Calculated properties

The reaction O-H* + MoCl5 → O-MoCl4* + HCl at a full inhibitor layer of aniline (bound by aniline + OH* → C6H6N* + H2O; 4.2 per nm²), less one molecule per cell, on Cu₂O(100) with 5.6×10¹⁴ cm⁻² bridging OH (copper native oxide model) (surface cell area 1.43 nm², p = 10 Pa) was studied in transition-state theory on r²SCAN+rVV10 (remark: not checked against measurements; an unconfirmed saddle; the adsorbed precursor is ionized, so this holds only at about one per cell; with estimated vibrations), where its Arrhenius activation energy E_a with the adsorbed state as initial state, T = 400 °C equals 1.03 eV, its log₁₀ of the Arrhenius prefactor for the surface reaction starting from the adsorbed state, in s⁻¹, at 400 °C equals 11.7 and its log10(k/s⁻¹) from the adsorbed state at 400 °C equals 3.9.